| Crystal | Space group | Case | Theory | Remark | Result |
|---|---|---|---|---|---|
| rhombohedral SnHfSi<sub>4</sub>CGe<sub>5</sub> | R3, #146 | - | MACE-MPA-0 (machine-learned potential) | doubtful: it relaxed to a cell whose proportions differ from the given one's by over 8%; without LO-TO splitting | ω<sub>max</sub>(Γ) 689 1/cm |
| monoclinic Cu<sub>3</sub>Ni<sub>6</sub>Ru<sub>4</sub>Co<sub>2</sub> | C2/m, #12 | -1.5% [010] uniaxial strain | DFT (PBEsol) | - | unit-cell parameter a 4.445 Å; lattice constant b 7.552 Å; lattice parameter c 10.18 Å; crystal density 10.36 g cm⁻³; average nearest-neighbour interatomic distance 2.490 Å; shortest Co–X distance (X in the first shell) 2.496 Å |